DFT results

## MgAg2In (Fm-3m), silver-site cadmium, 1 out of 16
DFT (PBEsol) results
remark: doubtful
density of states within about 0.4 eV of the Fermi energy: 0.254 states/eV per atom